{"formula": "Cd₂PbSTe₂", "sg": "P3m1", "xc": "PBEsol+D3(BJ)", "calculated direct gap Eg,dir [eV]": 0.359}
{"formula": "Co3NiGeSi3", "sg": "R3", "xc": "GGA-PBEsol", "calculated band-gap energy [eV]": 0.0}
{"formula": "Nb₂CrMn intermetallic", "sg": "Fm3̄m", "case": "+1% axial strain in the [001] direction", "xc": "PET-OMat-S (machine-learned potential)", "V/N [Å^3/atom]": 15}
{"formula": "B₂NP", "sg": "P4̄m2", "case": "(110)-plane biaxial strain: +1.5%", "xc": "HSE06", "calculated band-gap energy [eV]": 2.1}
{"formula": "Sc₂SbAs", "sg": "R3̄m", "xc": "r²SCAN", "density of states within about 0.2 eV of the Fermi energy [states/eV per atom]": 0.151, "average Fermi velocity [10⁵ m/s]": 6.642, "G_Hill [GPa]": 48.53, "E_VRH [GPa]": 121.1, "single-crystal elastic constant C11 [GPa]": 137.8, "single-crystal elastic constant C12 [GPa]": 43.09}
{"formula": "Au2TiSe3", "sg": "Imm2", "xc": "MACE-MPA-0 (machine-learned potential)", "V/N [Å^3/atom]": 26}
{"formula": "GaBP2", "sg": "P-4m2", "case": "at 2 GPa", "xc": "r²SCAN", "V/N [Å^3/atom]": 15}
{"formula": "Ca3Pd6SnPb2", "sg": "Immm", "xc": "optB88-vdW", "V/N [Å^3/atom]": 21}
{"formula": "TaMoAs₂ (tantalum molybdenum arsenide)", "sg": "Imm2", "case": "(100)-plane biaxial strain: -1%", "xc": "PET-OMAD-S (machine-learned potential)", "strain energy [meV per atom]": 2.190, "direction-averaged in-plane stress σip (positive for tension) [GPa]": -2.259}
{"formula": "SrBePH", "sg": "P3m1", "case": "in the CaBePH lattice", "xc": "HSEsol", "calculated direct gap Eg,dir [eV]": 3.035}
{"formula": "Zn₃Al intermetallic", "sg": "C2/m", "xc": "HISS", "frequency of the lowest Γ-point optical mode (negative values denote imaginary frequencies) [cm⁻¹]": 80.85}
{"formula": "BaSrCrTaO₆", "sg": "F4̄3m", "case": "under 8 GPa", "xc": "r²SCAN", "remark": "not the ground state; without LO-TO splitting", "highest-frequency Γ mode without LO–TO splitting [cm⁻¹]": 873}